Calculations on Ge$_{9}$C in #160 (on the lattice of Si9C) with SevenNet-l3i5 (machine-learned potential) (remark: without LO-TO splitting) yield a highest optical phonon frequency at Γ of 567 1/cm.